First-principles data

## V4Ir in No. 12
r2SCAN results
mean distance from the Ir site to its 14 nearest neighbours: 2.769 Å